Computed values

| Crystal | Symmetry | System | Functional | Remark | Result |
|---|---|---|---|---|---|
| CaF6Ge | R-3, rhombohedral | with the lattice vectors of SrGeF6 | DFT (PBEsol) | - | static permittivity 5.1 |
| AgPdPtZn | Pmmm, orthorhombic | - | DFT (r2SCAN) | - | energy of formation -0.29 eV/atom |
| FeIn3 | P42/mnm, tetragonal | with the lattice vectors of RuIn3 | PET-OMat-S (machine-learned potential) | without LO-TO splitting | top optical phonon 191 cm-1 |
| WAlO4 | Cmmm | -4.5% uniaxial strain along [001] | DFT (r2SCAN) | without LO-TO splitting | top optical phonon 903 cm-1 |
| BiCd2O6Y | R3, rhombohedral | - | SevenNet-0 (machine-learned potential) | - | bulk modulus 124 GPa |
| ordered In0.5Ga0.5As0.25Sb0.25P0.5 | Pm, monoclinic | under 2 GPa pressure | DFT (PBEsol) | - | lowest optical phonon at the zone centre (negative if imaginary) 38.02 cm⁻¹ |
| MoN2Zn | P63mc, hexagonal | +3% isotropic strain within the (10-10) plane | optB86b-vdW | - | density of states within about 0.2 eV of the Fermi level 0.050 states/eV per atom |
| Br4CoLi | I-4, tetragonal | - | hybrid DFT (HSE06) | doubtful | theoretical band gap 2.27 eV |
| Ca2MgH6 | P-3m1 | - | hybrid DFT (HSE06) | - | energy of formation -0.44 eV/atom |
| ordered ZrSi0.5Ge0.5O4 | I-4m2, tetragonal | - | r2SCAN+D3(BJ)-ATM | - | mean electronic relative permittivity 4.012; long-wavelength refractive index (mean over directions) 2.003; birefringence (extraordinary less ordinary index) 0.069 |
| CoMoTiV | Imm2, orthorhombic | - | r2SCAN+rVV10 | - | density of states within about 0.4 eV of the Fermi level 0.718 states/eV per atom |
| BiBr2Cd3Cl | Pm, monoclinic | - | DFT (PBEsol) | without LO-TO splitting | top optical phonon 238 cm-1 |